Crystal & Space group & Case & Functional & Remark & Conduction-band effective mass [m_0] \\
\hline
AlSiO3 & P-31m, No. 162 & -2% uniaxial strain parallel to [1-100] & TASK & doubtful & 1.39 \\
sodium hydrosulfide & Aem2, No. 39 & lattice fixed to that of AgHS & rev-vdW-DF2 & - & 0.36 \\
rhombohedral sulfur & - & (0001) plane strained biaxially by +1.5% & r2SCAN+D3(BJ) & - & 0.98 \\
silver aluminum sulfide & P3m1, No. 156 & - & DFT (PBEsol) & doubtful & 0.37 \\